Calculated properties

| Crystal | Space group | System | Method | Mean outward relaxation of the nearest neighbours around the defect [Å] | Largest host-atom relaxation distance [Å] |
|---|---|---|---|---|---|
| orthorhombic Al2Ga2Sr | #44 | neutral Ga-site vacancy (5-fold site), 25 atoms/cell | PBEsol | -0.272 | 0.355 |
| cubic B3GaP4 | #215 | neutral P-site vacancy, 32 atoms/cell | PBE | -0.136 | 1.053 |
| ScGaAl2O6 | R3 | neutral Ga-on-Sc antisite, 40-atom cell | PBEsol | -0.064 | 0.112 |
| rhombohedral ordered Sn0.25Si0.75 | #160 | neutral Si-site vacancy (next to 3 Si and 1 Sn), 28 atoms/cell | r²SCAN | -0.469 | 2.166 |
| HfTaSi | Pnma | neutral Ta-on-Hf antisite, 24-atom cell | PBEsol | -0.021 | 0.031 |
| rhombohedral CHfNTi | #160 | neutral N-site vacancy (next to 3 Hf and 3 Ti), 32 atoms/cell | PBEsol | 0.046 | 0.082 |
| tetragonal ordered Zr0.5Ti0.5O2 | #119 | neutral Zr-site vacancy, biaxially strained by +1.6% in the (001) plane, cell of 30 atoms | PBE | 0.174 | 0.392 |
| trigonal Ge2Pt6Si | #157 | neutral Ge-site vacancy, 27 atoms/cell | LDA | -0.080 | 0.527 |